DFT results

Formula  Symmetry  Case  Theory  Remark  Result
4H-SiC  P63mc, hexagonal  P at the Si position next to a missing Si atom, in its lowest form at each charge  HSE06 hybrid DFT  the spin is unsure; its two charges lie on unlike sites or axes; not checked against measurements  acceptor ionization energy (0/-) 1.80 eV; pressure coefficient of ε(0/-1) − EV 5 meV/GPa; shift per unit pressure of the (0/-1) trap depth measured from the conduction band edge, EC − ET -2 meV/GPa
cubic ordered ZnSe0.25S0.75  P-43m, cubic  Ca at the Zn position, an ordered alloy  DD-RSH-CAM  a charge may not be stable  E(2+/0) - E_VBM 0.02 eV; E_CBM - E(2+/0) 3.69 eV
wurtzite GaN  P63mc, hexagonal  Ca at the Ga position next to a missing Ga atom, net spin 2 μB at charge -2 and 1 μB at charge -3  r2SCAN meta-GGA  one charge is never the lowest (negative U); the pair isn't bound at some charges; this method missed its lab check  E(2-/3-) - E_VBM 1.59 eV; E_CBM - E(2-/3-) 0.77 eV
Ge4SeS3  P-1  Bi on Se's site, an ordered alloy  DD-RSH-CAM  spin-orbit coupling matters here, and is left out; a charge may not be stable; this method missed its lab check  E(+/0) - E_VBM 0.38 eV; donor ionization energy (+/0) 1.20 eV; acceptor ionization energy (0/-) 0.56 eV; E_CBM - E(0/-) 1.01 eV